Computed values

Task: estimate the r2SCAN shifted to the HSE06 gap result for BaCd(SeO4)2 [R-3].
Answer: refractive index at long wavelengths 1.77, electronic permittivity 3.15, refractive index at 589 nm 1.80, birefringence at long wavelengths 0.030, birefringence at 589 nm 0.032 and Abbe number 50